Compound	Space group	Case	Functional	Result
Co7SnSi16	Fm-3m	-	r²SCAN	modulus of elasticity in shear 69 GPa; Young's modulus 183 GPa
LiCaGaF6	P-31c	-	HSE	magnetization M 0.0 μB/atom
ScMo	P4/nmm	(001) slab	GGA-PBEsol	WF 3.0 eV
Ni2GeSi	P2_1/m	-	r²SCAN	enthalpy of formation -0.4 eV per atom